We ran r2SCAN meta-GGA on an O atom (bonded to 2 Ga and 1 Zn; 3.99 Å from the defect) at an O vacancy (charge +2; the missing O was bonded to 2 Ga and 2 Zn; nearest metals Ga at 1.8 Å, Ga at 2.0 Å, Zn at 2.1 Å, Zn at 2.6 Å and Zn at 3.4 Å) in amorphous ternary oxide containing gallium and zinc in a mole ratio of 1 to 1 (remark: not checked against measurements; a learned potential made the glass; without the cell's charged background, about 0.2 eV higher per unit of positive charge; with the core hole its sign may differ) and found that its initial-state O 1s core-level shift (CLS) from the mean O binding energy in the defect-free film is 0.10 eV and its change in the atom's initial-state O 1s binding energy on introducing the defect is -0.09 eV.
When the silver–vacancy complex (AgZn–VZn) in zinc-blende ZnS (#216) (lowest-energy configuration for each charge state) is calculated with r2SCAN meta-GGA (remark: the pair may not be bound; not checked against measurements), the Ω_rel for q = -3 with E_F at the valence-band maximum is -0.5 Å^3, the relaxation volume for q = -3, E_F at the CBM is -28.6 Å^3, the (dE_f/dε_∥)_min over orientations, (001) biaxial strain, tension positive, q = -3, E_F = E_VBM is -1 meV/%, the upper bound over defect orientations of the formation energy change per unit tensile biaxial strain in the (001) plane, charge -3, Fermi level at VBM is 9 meV/%, the dE_f/dε for uniaxial stress ∥ [110] (ε > 0 in tension, q = -3, E_F = E_VBM, min. over orientations) is -4 meV/% and the max. dE_f/dε over orientations (uniaxial stress ∥ [110], tensile ε > 0, q = -3, E_F = E_VBM) is 5 meV/%.
We ran ωB97M-V/SMD//B3LYP-D4 on the second saddle point on the aqueous H₂O₂ oxidation pathway of the Ge-Si bond of Ge(OH)F₂-SiH₃, a cluster model of SiGe (3 further explicit waters, etchant at 1 mol/L, multistep oxidation; at this point: H transfer) and found that its intrinsic atomic orbital (IAO) charge on the Ge center is 0.97 e and its IAO atomic charge on the departing Si atom is 1.02 e.
We ran HSE06 (partly with r2SCAN force constants) + T-matrix and Boltzmann transport on an interstitial magnesium atom (Mgᵢ) in w-aluminum nitride (uncharged defects, concentration 1×10^20 cm^-3) (remark: the same calculation in r2SCAN missed its lab check) and found that its mean inverse phonon lifetime at 2 THz from defect-induced force-constant changes alone is 0.96 ns⁻¹, its mean inverse phonon lifetime at 3 THz from defect-induced force-constant changes alone is 7.2 ns⁻¹, its mean inverse phonon lifetime at 4 THz from defect-induced force-constant changes alone is 69 ns⁻¹, its mean inverse phonon lifetime at 6 THz from defect-induced force-constant changes alone is 200 ns⁻¹, its mean inverse phonon lifetime at 8 THz from defect-induced force-constant changes alone is 210 ns⁻¹ and its mean inverse phonon lifetime at 12 THz from defect-induced force-constant changes alone is 230 ns⁻¹.
We ran r2SCAN meta-GGA on an In atom (neighbours O at 2.10, 2.11, 2.20 and 2.21 Å; H at 1.83 Å; nearest metal Zn at 3.18 Å; 1.83 Å from the defect) at two interstitial H from a split H2 (charge 0; as one H on metal and a hydroxyl; the metals nearest to either H are In at 1.8 Å, Zn at 2.3 Å, Zn at 2.4 Å, In at 2.8 Å and In at 2.8 Å) in amorphous ternary oxide containing indium and zinc in a mole ratio of 5 to 1 (remark: not checked against measurements; a learned potential made the glass; with the core hole its sign may differ) and found that its initial-state In 1s core-level shift (CLS) from the mean In binding energy in the defect-free film is -0.23 eV and its change in the atom's initial-state In 1s binding energy on introducing the defect is -0.33 eV.
We ran r2SCAN+rVV10 on the reaction Si-H* + Ta(OEt)5 → Si-Ta(OEt)4* + EtOH (ligand exchange on a hydrogen-ended surface) on dimerized silicon (100)-(2×1) with one Si–H bond per dimer atom (A_cell = 1.18 nm²) (remark: crowded by its periodic images) and found that its TS bond length of the new H-O bond is 1.21 Å, its TS bond length of the new Ta-Si bond is 3.47 Å, its saddle-point distance R(Si···H) of the bond broken in the reaction is 1.88 Å, its saddle-point distance R(Ta···O) of the bond broken in the reaction is 2.12 Å and its lower bound on the imaginary frequency of the transition state is 929 1/cm.
We ran rev-vdW-DF2 on the reaction (CH3)2NNH2* → CH3N(CH2)NH2* + H* on Mo(110) precovered with 10.7 O per nm² (1.12 nm² cell) (remark: this method missed its lab check on clean surfaces' barriers; the layer rearranges into a higher form than its reference, and a lower one may exist; the layer has a lower arrangement that the search missed; the barrier may be too high, as the path starts above the reactants' lowest state) and found that its activation barrier relative to the adsorbed reactant is 1.59 eV.
We ran LAK on r2SCAN geometries on an In atom (with a share of the trapped electrons; neighbours O at 2.08, 2.12, 2.12 and 2.36 Å; nearest metal Zn at 2.53 Å; 2.2 Å from the defect) at an O vacancy with one H 2.9 Å away (charge -1; as H on metal; the missing O was bonded to 2 In and 2 Ga; the metals nearest to the vacant site are Zn at 0.9 Å, In at 2.2 Å, In at 2.4 Å, Ga at 2.6 Å and Zn at 3.4 Å) in amorphous In-Ga-Zn oxide (In:Ga:Zn = 2:3:1) (remark: such values missed their lab check, which had only other elements; a learned potential made the glass; metals trap two of the electrons, and in HSE06 such forms are almost never as stable as charge +1) and found that its ¹¹⁵In C_Q is -278 MHz and its EFG tensor asymmetry is 0.32.
When In on N's site in Ta2N (P-31m) (the lowest of the inequivalent sites) is calculated with r2SCAN meta-GGA (remark: not checked against measurements), the In impurity formation energy, referenced to bulk In and N₂ is 10.44 eV.
We ran r2SCAN meta-GGA on P trapped at a vacancy of C in TiC (Fm-3m) (remark: not checked against measurements; the lowest interstitial has a host atom off its site, which may take a high barrier to reach; in the undisturbed crystal it would dissolve less, bind to vacancies more strongly and perhaps move faster) and found that its base-10 logarithm of the number of vacancies per host atom needed to bind half of the phosphorus atoms at 100 °C is -52.7, its base-10 logarithm of the number of vacancies per host atom needed to bind half of the phosphorus atoms at 400 °C is -28.7 and its base-10 logarithm of the number of vacancies per host atom needed to bind half of the phosphorus atoms at 800 °C is -17.6.
When antipolar orthorhombic (Pbca) Hf0.5Zr0.5O2 with Tb on 18.8% of the cation sites and compensating vacancies on 4.69% of the O sites (stress-free, one quasi-random Hf13Zr13Tb6O61 cell) is calculated with HSE06 on r2SCAN+rVV10 geometries (remark: not checked against measurements; the polar phase is strongly distorted; a more distorted form of the stress-free polar phase is lower; the antipolar phase is strongly distorted; a more distorted form of the stress-free antipolar phase is lower), the relative energy with respect to the ferroelectric Pca2_1 phase is -15.4 meV per formula unit.
We ran binary-encounter-Bethe (BEB) theory on G0W0 levels//ωB97X-D3(BJ) on gaseous AlF3(NHMe2) (name: (dimethylamine)trifluoroaluminium) (remark: not checked against measurements) and found that its total electron ionization cross section at 15 eV is 0.267 Å², its total electron ionization cross section at 20 eV is 2.68 Å², its total electron ionization cross section at 30 eV is 7.08 Å², its total electron ionization cross section at 50 eV is 11.5 Å², its total electron ionization cross section at 70 eV is 13.0 Å² and its total electron ionization cross section at 100 eV is 13.4 Å².